Simulation summary

We ran vdW-DF on HfZrPt2AlBi [I-4] (+1% uniaxial strain along [001]) and found that its calculated smallest direct gap is 0.920 eV.
When Cu2HgSiSe4 [Pmn21] is calculated with r²SCANh, the calculated smallest direct gap is 0.928 eV and the median energy of the optical transitions is 4.776 eV.
When BiTlF$_6$ [R-3] is calculated with PBEsol+U, the calculated smallest direct gap is 2.075 eV.
When Zn$_2$CaO$_3$ [Immm] (at 20 GPa) is calculated with B3LYP, the calculated smallest direct gap is 4.554 eV.
We ran WC on AgPbAsS$_4$ [I-4] and found that its calculated smallest direct gap is 1.522 eV.
When a two-dimensional structure of Sn$_2$SeTe (-1% biaxial strain in its plane) is calculated with evGW0@r²SCAN, the calculated smallest direct gap is 1.573 eV.
We ran r²SCAN on CsTlF2 [Amm2] and found that its calculated smallest direct gap is 3.517 eV.
We ran HSE on Bi2S3 [P31c] and found that its calculated smallest direct gap is 1.861 eV and its hole mass (harmonic mean over directions) is 1.408 m_e. In experiments on Bi2S3 (Pnma), the smallest direct gap is 1.7 eV (electrodeposited film).
When C40 CrSi2 [P6222] (+2% uniaxial strain along [11-20], other dimensions held) is calculated with HSE, the calculated smallest direct gap is 1.593 eV, the energy relative to the unstrained cell is 6.093 meV/atom and the uniaxial stress, positive in tension is 8.556 GPa. Experiment gives unstrained CrSi2 (P6222) a smallest direct gap of 0.67 eV (optical absorption).
When wurtzite-stannite ZnCu$_2$SiS$_4$ (+1.5% uniaxial strain along [001]) is calculated with WC, the calculated smallest direct gap is 1.534 eV. As measured, unstrained ZnCu2SiS4 (wurtz-stannite, Pmn21) has a smallest direct gap of 3.48 eV (single crystal, E parallel to c, extrapolated to 0 K, piezoreflectance).
We ran HSE on Al$_4$CO$_4$ [Cmc2$_1$] (+1% biaxial strain in the (001) plane) and found that its calculated smallest direct gap is 5.237 eV, its energy relative to the unstrained cell is 2.069 meV/atom and its mean in-plane stress, positive in tension is 2.578 GPa.
When PtRbCsH$_4$ [I-4m2] (+1% uniaxial strain along [100]) is calculated with r²SCAN, the calculated smallest direct gap is 3.000 eV.
We ran HSE06+D3(BJ) on YSeF [C2/m] and found that its calculated smallest direct gap is 3.350 eV and its hole mass (harmonic mean over directions) is 0.793 m_e.
We ran RS-DDH on brookite TiO2 [Pbca] (+1.8% shear strain between [001] and [100]) and found that its calculated smallest direct gap is 3.688 eV. Measurements on unstrained TiO2 (brookite, Pbca) find a band gap of 3.0 eV.
When Sn2Zn2TeSSe2 [P3m1, trigonal] is calculated with r²SCAN (remark: doubtful: the gap is so narrow that the bands may be crossed or inverted), the calculated smallest direct gap is 0.083 eV.
We ran HSE on Na2ScSbSe4 [P2/m, monoclinic] and found that its calculated smallest direct gap is 1.859 eV.